Calculated properties

Formula  Method  Remark  ΔrE for separately adsorbed species [eV]
reaction Zr(CH3)2Cp2* → Zr(cyclo[CCHCHCHCH])(CH3)2(Cp)* + H* on Si-terminated ZrSi2(021) (axes c < a < b)  RPBE//rev-vdW-DF2  this method puts whole depositions too far uphill  -0.15